First-principles data

According to rVV10, a sheet of orthorhombic GaInSe<sub>2</sub> [Pmma] (2 monolayers) has a calculated band gap of 0.8 eV.
At the vdW-DF level, a (10-10)-oriented hexagonal GaSc<sub>3</sub> surface [P6<sub>3</sub>/mmc] (slab thickness = 10.7 Å) shows a calculated band gap of 0.0 eV.
At the r2SCAN+SOC level, monoclinic Cu<sub>2</sub>Pd<sub>6</sub>Ge [C2/m] shows a calculated band gap of 0.0 eV.
According to WC, tetragonal In<sub>3</sub>Fe [P4<sub>2</sub>/mnm] has a calculated band gap of 0.2 eV.